Simulation summary

formula & space group & case & method & remark & result \\
\hline
Pd$_{4}$As(001) surface & P$\bar{4}$2$_{1}$c, #114 & 11.3 Å slab & PBEsol & - & surface energy γ 1.7 J m⁻² \\
SnZnSc & Pnma, #62 & neutral $\mathrm{V_{Zn}}$, 24-atom host supercell & HSEsol & - & electronic density of states near the Fermi level (within about 0.4 eV) 0.411 states/eV per atom \\
Mo2SSeTe2 & C2/m & sheet, 2 layers & HSE06+D3 & - & mean nearest-neighbour (NN) spacing 2.515 angstrom; thickness between the outermost atoms 10.06 angstrom; average interlayer spacing 6.510 angstrom \\
Pd$_{2}$ZrLaSb$_{2}$(10$\bar{1}$0) surface & P$\bar{3}$m1, #164 & 7.9 Å slab & rev-vdW-DF2 & doubtful: it includes the strain energy of another functional's geometry & surface energy γ 1.2 J m⁻² \\
AlLiSi$_{2}$O$_{6}$ & C222, #21 & - & HSE06 & - & calculated widest band gap in the vicinity of the Fermi level 6.831 eV; calculated ε(lowest unoccupied) − ε(highest occupied) 6.831 eV \\
SnTi$_{2}$(001) surface & I4/mmm, #139 & 13.5 Å slab & LDA & - & calculated bandgap 0.0 eV \\
AlZnFe$_{2}$ & P4/mmm, #123 & neutral $\mathrm{V_{Zn}}$, 32-atom host supercell & PBEsol+DMFT & - & largest persistent d-electron local moment in the paramagnet 1.903 μ_B; largest instantaneous d-shell moment m$_{inst}$ 2.341 μ_B \\
Bi$_{2}$LaLi$_{2}$Na & C2/m, #12 & neutral $\mathrm{V_{Na}}$, 24-atom simulation cell, with respect to the elemental phases & r2SCAN & - & formation energy E$_{f}$ 1.1 eV \\
Pt9AuCu2 & P4/mmm & neutral Pt vacancy (site 4 of 4), 48-atom cell & r²SCAN+SOC & - & electronic density of states near the Fermi level (within about 0.4 eV) 0.876 states/eV per atom \\
ordered LiBr$_{0.5}$I$_{0.5}$(110) surface & I$\bar{4}$2d, #122 & 4.3 Å slab & SevenNet-l3i5 (machine-learned potential) & - & surface energy γ 0.1 J m⁻² \\
Cs$_{2}$SeS$_{2}$ & Cmc2$_{1}$, #36 & $\mathrm{As_{S}}$, site fraction 1/12 & PBEsol+D3(BJ) & doubtful & calculated widest band gap in the vicinity of the Fermi level 0.547 eV \\
W$_{11}$NbTa$_{4}$ & P$\bar{4}$m2, #115 & neutral $\mathrm{V_{W}}$ (site 3 of 7), 32-atom simulation cell, with respect to the elemental phases & r²SCAN+SOC & doubtful: it includes the strain energy of another functional's geometry & formation energy E$_{f}$ 5.0 eV \\
Hg$_{2}$Cd$_{4}$SeTe$_{5}$ & P3m1, #156 & neutral $\mathrm{V_{Te}}$ (site 1 of 5), 36-atom simulation cell, with respect to the elemental phases & PET-MAD-S 1.6 (machine-learned potential) & - & formation energy E$_{f}$ 1.6 eV \\
LuMnO3 & Pnma & Pb substituting for Mn, 12.5% Pb & r2SCAN & - & total spin moment m$_{s}$ of the cell 27 μ_B; largest single-site spin moment (m$_{max}$) 3.473 μ_B \\
kesterite SnZnCu$_{2}$Se$_{4}$ & I$\bar{4}$, #82 & $\mathrm{As_{Sn}}$, site fraction 1/5 & PET-OMat-S (machine-learned potential) & - & substitutional energy 1.2 eV \\
B2 AlIr & Pm$\bar{3}$m, #221 & $\mathrm{Au_{Ir}}$, site fraction 1/16 & PBEsol & - & substitutional energy 2.1 eV \\
AuPd$_{3}$Ca$_{2}$Si$_{4}$ & P$\bar{4}$m2, #115 & neutral $\mathrm{V_{Pd}}$ (site 1 of 3), 40-atom host supercell & vdW-DF3-opt1 & - & electronic density of states near the Fermi level (within about 0.4 eV) 0.470 states/eV per atom \\
In$_{2}$ZnTi$_{9}$ & P4/mmm, #123 & neutral $\mathrm{V_{Ti}}$ (site 4 of 4), 24-atom host supercell & OFR2 & - & electronic density of states near the Fermi level (within about 0.4 eV) 1.328 states/eV per atom \\
Y$_{2}$SrS$_{3}$(11$\bar{2}$0) surface & P$\bar{3}$m1, #164 & 5.9 Å slab & PBEsol & - & WF 2.4 eV \\
CuKSe(11$\bar{2}$0) surface & P6$_{3}$/mmc, #194 & 6.2 Å slab & PET-OMAD-S (machine-learned potential) & - & surface energy γ 0.4 J m⁻² \\
ordered Sn$_{0.6}$Ge$_{0.4}$S$_{0.4}$Se$_{1.6}$ & Cm, #8 & - & rVV10 & - & enthalpy of formation -0.2 eV/atom \\
Ni$_{2}$Y$_{3}$Si$_{2}$(100) surface & Immm, #71 & 8.0 Å slab & r2SCAN & - & surface energy γ 1.6 J m⁻² \\
AlCoGe & P4/nmm, #129 & - & PET-OMat-S (machine-learned potential) & - & cell volume per atom 14 Å3/atom \\
GeSi$_{3}$C$_{3}$Sn & P1, #1 & neutral $\mathrm{V_{Si}}$ (site 6 of 6), 32-atom host supercell & PBEsol & - & electronic density of states near the Fermi level (within about 0.4 eV) 0.182 states/eV per atom \\